cobalt manganese arsenide CoMnAs2 [Pmn2_1], (100)-oriented surface, 5.2 Å film / PBE / density of states within about 0.2 eV of the Fermi level: 0.673 states/eV per atom / spin polarisation near the Fermi level: -0.12 % / largest spin moment on one atom: 3.119 μB
copper manganese arsenide CuMnAs [P4/nmm], (100)-oriented surface, 5.3 Å film / PBEsol (remark: not the ground state) / density of states within about 0.2 eV of the Fermi level: 0.652 states/eV per atom / spin polarisation near the Fermi level: -16.60 % / largest spin moment on one atom: 3.251 μB
Ti-Nb compound Ti3Nb [I4/mmm], (100)-oriented surface, 6.0 Å film / PBE / density of states within about 0.2 eV of the Fermi level: 1.718 states/eV per atom
BaMg2, (10-10) film, about 11 Å thick, with In for the outermost Mg / r2SCAN / density of states within about 0.2 eV of the Fermi level: 0.857 states/eV per atom
alpha-W (111) surface, 10.9 Å film / WC / density of states within about 0.2 eV of the Fermi level: 0.468 states/eV per atom
Nb-Al-Mo compound NbAlMo [P3m1], (11-20)-oriented surface, 4.5 Å film / revPBE / density of states within about 0.2 eV of the Fermi level: 1.086 states/eV per atom
Fe2Mn [I4/mmm], (001) surface, 5.3 Å film / PBEsol (remark: doubtful) / density of states within about 0.2 eV of the Fermi level: 1.270 states/eV per atom / spin polarisation near the Fermi level: 0.92 % / largest spin moment on one atom: 2.041 μB
TaNb3Ru4, (010) film, about 12 Å thick (on the ordered crystal's own axes) / PBE / density of states within about 0.2 eV of the Fermi level: 0.871 states/eV per atom
rhombohedral Bi (11-20) surface, 11.5 Å film / PBE (remark: doubtful) / density of states within about 0.2 eV of the Fermi level: 0.123 states/eV per atom
ordered Ta0.25Nb0.75 (110) surface [Fm-3m], 4.7 Å film / PBEsol / density of states within about 0.2 eV of the Fermi level: 1.421 states/eV per atom
NbMn [Cmmm], (010) surface, 6.7 Å film / LDA / density of states within about 0.2 eV of the Fermi level: 1.254 states/eV per atom / spin polarisation near the Fermi level: 0.31 % / largest spin moment on one atom: 1.504 μB
WVCN (11-20) surface [R3m], 9.1 Å film / PBE / density of states within about 0.2 eV of the Fermi level: 0.614 states/eV per atom
Ti2AlC MAX phase [P63/mmc], (10-10) surface, 5.3 Å film / PBE / density of states within about 0.2 eV of the Fermi level: 0.840 states/eV per atom
GeSi4C [Imm2] / LDA (remark: doubtful) / density of states within about 0.2 eV of the Fermi level: 0.062 states/eV per atom
iridium aluminum silicide Ir2AlSi2 [P-3m1], (10-10)-oriented surface, 3.6 Å film / PBE / density of states within about 0.2 eV of the Fermi level: 0.741 states/eV per atom
Li-Sn compound Li2Sn5 [P4/mbm], (100)-oriented surface, 5.1 Å film / RPBE / density of states within about 0.2 eV of the Fermi level: 0.430 states/eV per atom
niobium tungsten selenide NbWSe4 [C2/m], atomically thin sheet, 1 layer / LDA / density of states within about 0.2 eV of the Fermi level: 0.532 states/eV per atom
ordered Zr0.5Ti0.5N (11-20) surface [P-6m2], 4.6 Å film / vdW-DF-cx / density of states within about 0.2 eV of the Fermi level: 0.664 states/eV per atom
platinum germanide PtGe2, (100) thin film, about 12 Å thick, with Cu for the outermost Ge / LDA / density of states within about 0.2 eV of the Fermi level: 0.473 states/eV per atom
tungsten silicide WSi2, (001) thin film, about 8 Å thick, with Ge for the outermost Si / PBE / density of states within about 0.2 eV of the Fermi level: 0.577 states/eV per atom
rock-salt TiN [Fm-3m], (110) surface, 7.4 Å film / PBEsol / density of states within about 0.2 eV of the Fermi level: 0.493 states/eV per atom
Ti2Ga [P63/mmc], (11-20) surface, 9.0 Å film / PBE / density of states within about 0.2 eV of the Fermi level: 1.365 states/eV per atom
4H-Ag [P63/mmc] / LDA / density of states within about 0.2 eV of the Fermi level: 0.280 states/eV per atom / mean Fermi velocity: 13.50 10⁵ m/s
bismuth tantalum sulfide BiTaS4 [Cm] / r2SCAN (remark: doubtful) / density of states within about 0.2 eV of the Fermi level: 0.220 states/eV per atom
Fe2CoPd [Cmcm], (001) surface, 4.0 Å film / optB88-vdW / density of states within about 0.2 eV of the Fermi level: 0.966 states/eV per atom / spin polarisation near the Fermi level: -68.49 % / largest spin moment on one atom: 3.014 μB
Pt-Ni compound PtNi2 [Immm], (001)-oriented surface, 11.6 Å film / PBE / density of states within about 0.2 eV of the Fermi level: 1.625 states/eV per atom / spin polarisation near the Fermi level: -72.28 % / largest spin moment on one atom: 0.832 μB
zirconium nickel arsenide ZrNi4As2 [P4_2/mnm], (001)-oriented surface, 7.4 Å film / WC / density of states within about 0.2 eV of the Fermi level: 0.795 states/eV per atom
Ti3NbN4 [I4/mmm], (100) surface, 6.4 Å film / PBE / density of states within about 0.2 eV of the Fermi level: 0.445 states/eV per atom
beta-tin Si [I41/amd], (001) surface, 6.6 Å film / LDA (remark: doubtful) / density of states within about 0.2 eV of the Fermi level: 0.410 states/eV per atom
niobium molybdenum nitride NbMoN2 [P-6m2], (11-20)-oriented surface, 8.8 Å film / PBE / density of states within about 0.2 eV of the Fermi level: 0.375 states/eV per atom
delta-Al3Ni2 (10-10) surface, 10.5 Å film / vdW-DF-C09 / density of states within about 0.2 eV of the Fermi level: 0.420 states/eV per atom
MoPt2-type Ni2V / r2SCAN / density of states within about 0.2 eV of the Fermi level: 0.776 states/eV per atom / mean Fermi velocity: 3.799 10⁵ m/s